Computed values

compound	symmetry	system	theory	result
LuPd3Au	P1	P1 order with 44% unlike pairs	HSE06 hybrid DFT	D(E) averaged from about 0.4 eV below to about 0.4 eV above EF 0.378 states/eV per atom
Ir5Co	#38	parallel spin alignment	r2SCAN meta-GGA	D(E) averaged from about 0.4 eV below to about 0.4 eV above EF 1.076 states/eV per atom; electron spin polarization in an energy window around EF 3.52 %; maximum site-projected spin moment 2.005 Bohr magnetons